First-principles data

| Formula | Symmetry | System | Theory | Remark | Result |
|---|---|---|---|---|---|
| TaVO5 | Cmcm | on the lattice of TaNbO5 | GGA-PBEsol | - | mean distance to the nearest neighbour 1.880 Å; mean distance from the V site to its 5 nearest neighbours 1.861 Å |
| Zn2Pd3 | Cmcm | cell parameters taken from Ti2Pd3 | r²SCAN | - | mean distance to the nearest neighbour 2.640 Å; mean distance from the Zn site to its 12 nearest neighbours 2.809 Å |
| Ga2AlAs2Sb | Cm | under +2.25% shear between [001] and [010] | GGA-PBE | - | mean distance to the nearest neighbour 2.521 Å; shortest distance from Al to its first shell of neighbours 2.481 Å; longest distance from Al to its first shell of neighbours 2.683 Å |
| NiAs-type chromium(II) selenide | - | under +3.6% shear between [1-100] and [0001] | GGA-PBE | not the ground state | mean distance to the nearest neighbour 2.622 Å; shortest distance from Se to its first shell of neighbours 2.618 Å; longest distance from Se to its first shell of neighbours 2.708 Å |